Computed values

When the band of the bend of SiH bonded to three Si (4 modes per cell) at the reacting site after the step SiH2Cl2(g) → SiH2Cl* + Cl* (at two bonded surface atoms (bare Si and bare Si)) on Si(110) covered with hydrogen except at the reacting site (1.3 nm² supercell) is calculated with DFT-PBEsol (remark: not checked against measurements; the product may have lower forms), the infrared intensity (per cell, field normal to the surface) is 1.5 km/mol.
We ran r2SCAN+rVV10 on the band of the C-H stretch of CH2 bonded to C and N (mixed with the antisymmetric C-H stretch of CH3 bonded to C; the higher in wavenumber of 2 such; one mode per cell) at the reacting site after the step N-H* + Hf(NEtMe)4 → N-Hf(NEtMe)3* + HNEtMe on NH₂-terminated α-cristobalite SiO₂(101) (4.9 NH₂/nm²) (1.6 nm² supercell) (remark: not checked against measurements; one of several forms of this termination; the product may have lower forms) and found that its infrared intensity (per cell, field normal to the surface) is 5.2 km/mol.